The band of the bend of OH bonded to Si (mixed with the Si-O stretch of OH bonded to Si; motion of the slab's own bonds; the lower in wavenumber of 2 such; one mode per cell) at the reacting site before the step O-H* + Si2Cl6 → O-Si(SiCl3)Cl2* + HCl (SiCl3 = trichlorosilyl) on amorphous SiO2 with 4.1 OH per nm² (1.5 nm² cell) was studied in DFT-PBEsol (remark: such values missed their lab check in r2SCAN+rVV10; one small patch, and a learned potential made the glass; less sure, as it couples to atoms that were held), where its harmonic vibrational frequency equals 812 cm-1.